DFT results

[DFT (PBEsol)] Sr2OPo (space group P4/nmm, no. 129), neutral O vacancy (VO), 32-atom cell (remark: doubtful): total spin moment per cell = 0.253 μ_B, maximum atom-resolved spin moment = 0.024 μ_B
[r²SCAN+rVV10] Hf6NiTe2 (space group P31m), neutral Hf vacancy (11-fold site), 27-atom cell: N(E) within ~0.4 eV of EF = 0.609 states/eV per atom
[DFT (PBEsol)] Mn3GeC (space group I4/mcm, no. 140) (remark: doubtful): net spin moment = 0.18 Bohr magnetons per atom
[AM05] Na2MgH4Se2O10 (space group P-1, no. 2), Pb incorporated on the Na sublattice (PbNa), 1 in 4: total spin moment per cell = 1 μ_B, maximum atom-resolved spin moment = 0.338 μ_B